When Pd2Al3 (space group P-3m1, #164) (D513 structure, in tension along [2-1-10], other stresses relaxed) is calculated with r²SCAN, the length of the most stretched Pd–Al bond at 12.5% tensile strain is 2.765 angstrom.